Calculated properties

Crystal & Symmetry & Case & Method & Result \\
\hline
Ge2 Ni2 Pt4 Si1 & Amm2 & under biaxial strain of -1% in the (001) plane & PBEsol & largest Si–ligand distance in the first coordination shell 2.522 Å; strain along the (001) plane normal 1.093 % \\
Nb1 Si4 Ti1 & Amm2 & under biaxial strain of -4.5% in the (001) plane & PBE & largest Si–ligand distance in the first coordination shell 2.847 Å; strain along the (001) plane normal 4.461 % \\
Pd3 Pt2 Ru1 Si3 & Pm & -2.25% axial strain in the [100] direction & r2SCAN & largest Si–ligand distance in the first coordination shell 2.624 Å; average transverse strain 1.015 % \\
Ni2GeSi & Pmc21 & -1.5% biaxial strain in the (100) plane & PBE & largest Si–ligand distance in the first coordination shell 2.789 Å; strain along the (100) plane normal 1.781 % \\
Ge1 O8 Si2 Sn1 & C2 & under biaxial strain of +1.2% in the (100) plane & PBE & largest Si–ligand distance in the first coordination shell 1.642 Å; strain along the (100) plane normal -0.520 % \\
Ge1 O4 Si1 & Cmmm & +2% axial strain in the [010] direction & PBE & largest Si–ligand distance in the first coordination shell 1.831 Å; average transverse strain -0.130 % \\
Si4 Ti1 V1 & Amm2 & under biaxial strain of -2.4% in the (010) plane & PBEsol & largest Si–ligand distance in the first coordination shell 3.004 Å; strain along the (010) plane normal 2.051 % \\
thortveitite (Sc$_2$Si$_2$O$_7$) & C2/m & under biaxial strain of -1% in the (001) plane & PBEsol & largest Si–ligand distance in the first coordination shell 1.642 Å; strain along the (001) plane normal 1.025 % \\
Ge3 Pt4 Si1 & Pm & under biaxial strain of -3.6% in the (001) plane & PBE & largest Si–ligand distance in the first coordination shell 2.602 Å; strain along the (001) plane normal 6.124 % \\
C2 Si3 & Cm & +0.8% axial strain in the [010] direction & PBE & largest Si–ligand distance in the first coordination shell 2.392 Å; average transverse strain -0.096 % \\
SiGe & Amm2 & -1.2% biaxial strain in the (100) plane & PBE & largest Si–ligand distance in the first coordination shell 2.423 Å; strain along the (100) plane normal 0.574 % \\
Gd2 Ge1 Si1 & Amm2 & under biaxial strain of +0.8% in the (001) plane & PBEsol & largest Si–ligand distance in the first coordination shell 2.570 Å; strain along the (001) plane normal -0.329 % \\
Ti2SiGeN4O2 & P1 & +1% biaxial strain in the (001) plane & PBEsol & largest Si–ligand distance in the first coordination shell 1.754 Å; strain along the (001) plane normal -0.956 % \\
Co2 Hf3 Si3 & Cmcm & under biaxial strain of -1% in the (001) plane & PBE & largest Si–ligand distance in the first coordination shell 2.945 Å; strain along the (001) plane normal 0.622 % \\
Ge1 O6 Si1 W1 & P2 & under biaxial strain of -0.8% in the (010) plane & rev-vdW-DF2 & largest Si–ligand distance in the first coordination shell 1.678 Å; strain along the (010) plane normal 0.979 % \\
C54 TiSi$_2$ & Fddd & at a pressure of 12 GPa & PBEsol & largest Si–ligand distance in the first coordination shell 2.698 Å; volume strain ε$_V$ -6.587 % \\